Task: estimate the r2SCAN+U and HSE06 result for orthorhombic Mn2Sr2O5 (No. 55).
Answer: max. polar LO freq. 768 cm⁻¹

Q: What does r2SCAN + spin-orbit coupling give for holes in SnS2 (R-3m)?
A: The 300 K Seebeck coefficient when doped to 1e+18 carriers per cubic centimeter is 757 uV/K, the 300 K Seebeck coefficient when doped to 1e+19 carriers per cubic centimeter is 558 uV/K, the 300 K Seebeck coefficient when doped to 1e+20 carriers per cubic centimeter is 361 uV/K and the 300 K Seebeck coefficient when doped to 1e+21 carriers per cubic centimeter is 170 uV/K.

Q: What does r2SCAN meta-GGA give for monoclinic Pu2C3N6 (No. 12)?
A: The c_V(298 K) is 0.303 J/(g K).

Task: estimate the r2SCAN+rVV10 result for monoclinic TlSbO2 (No. 15).
Answer: centroid of the Tl-projected phonon DOS 61 cm⁻¹, centroid of the Sb-projected phonon DOS 162 cm⁻¹ and centroid of the O-projected phonon DOS 386 cm⁻¹

Q: What does r2SCAN+U give for trigonal MnMg2F6 (No. 162) (calculated at 600 K)?
A: The κ_ph is 4.0 W/(m·K), the isotopically pure lattice thermal conductivity is 4.0 W/(m·K), the κ_L at 100 nm grain size is 3.5 W/(m·K), the lattice thermal diffusivity is 1.2 mm²/s, the ρc_v is 3.43 MJ/(m³ K) and the C_v-weighted anharmonic phonon linewidth as % of frequency is 4.0.

Q: What does r2SCAN+U give for Li2MnF5 (C2/c)?
A: The one-dimensional rms displacement of Li atoms at 298 K is 0.140 Å, the one-dimensional rms displacement of Mn atoms at 298 K is 0.087 Å and the one-dimensional rms displacement of F atoms at 298 K is 0.114 Å.

Task: estimate the r2SCAN meta-GGA result for monoclinic Na2HPO4 (No. 14).
Answer: Frohlich constant for electrons 3.31, electron polaron binding energy E_p 203 meV, e⁻ polaron eff. mass 1.0 m_e and average longitudinal optical (LO) phonon energy 59 meV

Task: estimate the r2SCAN + spin-orbit coupling result for mobile holes (h⁺) in trigonal Ba2H3Br (No. 164).
Answer: 900 K Seebeck coefficient when doped to 1e+18 carriers per cubic centimeter 595 uV/K, 900 K Seebeck coefficient when doped to 1e+19 carriers per cubic centimeter 396 uV/K, 900 K Seebeck coefficient when doped to 1e+20 carriers per cubic centimeter 200 uV/K and 900 K Seebeck coefficient when doped to 1e+21 carriers per cubic centimeter 40 uV/K